DFT results

O dangling bond (backed by three Hf) with F in place of the O near the interface of amorphous HfO2 on monolayer WS2, 1.5 Å into the amorphous HfO2 from interface 2 by HISS (remark: one site in one model; shallow levels aren't counted) -> stable charge state across the band gap of monolayer WS2 0.00 e